Simulation summary

compound; case; functional; remark; quadrupole coupling C_Q of ⁶⁷Zn [MHz]; field-gradient asymmetry η
amorphous InGaZnO4 (cooled at 270 K/ps); "Zn atom (with a share of the trapped electrons; neighbours O at 1.95, 1.97 and 2.01 Å; nearest metal Ga at 2.56 Å; 1.66 Å from the defect) at an O vacancy (charge 0; the missing O was bonded to 1 In, 1 Ga and 2 Zn; nearest metals Zn at 1.7 Å, Zn at 1.7 Å, Ga at 1.7 Å, In at 2.4 Å and In at 3.4 Å)"; LAK on r²SCAN geometries; "such values missed their lab check; a learned potential made the glass; includes a lasting rearrangement of the glass"; -9.3; 0.58